Simulation summary

CdGeCl4 (C2/m), on the lattice of CdGeBr4 by rev-vdW-DF2 => nearest-neighbor distance averaged over all atoms 2.698 Å, average distance from the Cl site to its 3 nearest neighbors 2.714 Å